Simulation summary

Pd9BaK5Se12 [Fmm2, #42] by DFT-r2SCAN → formation enthalpy -0.85 eV per atom
Zn3Cu2Ni2Ge [Pn-3m, #224] by DFT-HSE06 → formation enthalpy -0.16 eV per atom
Mo4TaC5 [P63/mmc, #194] by DFT-r2SCAN → formation enthalpy -0.23 eV per atom
V3Pb4AgO12 [P-3, #147] by DFT-HSE06 → formation enthalpy -1.83 eV per atom
Ga2SrBa3Sb2O12 [Pn-3m, #224] by DFT-r2SCAN → formation enthalpy -2.43 eV per atom
Ru2Er3Ge3 [Cmcm, #63] by DFT-r2SCAN → formation enthalpy -0.87 eV per atom
Sc2LiNaTe4 [P-3m1, #164] by r2SCAN+rVV10 → formation enthalpy -1.40 eV per atom
OsRe10C3N2 [P3m1, #156] by DFT-r2SCAN → formation enthalpy -0.07 eV per atom
inverse spinel Al2MgO4 [P4122, #91] by DFT-r2SCAN → formation enthalpy -3.26 eV per atom; vs lab value: Al2MgO4 (spinel, Fd-3m): formation enthalpy = -2300.3 kJ/mol (298 K, internally consistent dataset, optimised value)
Co8Mn3BaGe3As2 [P4/nmm, #129] by DFT-r2SCAN → formation enthalpy -0.37 eV per atom
AlMnBaNaS4 [I-4, #82] by DFT-HSE06 → formation enthalpy -1.56 eV per atom
Rh2CdSe4 [Fd-3m, #227] by r2SCAN+rVV10 → formation enthalpy -0.57 eV per atom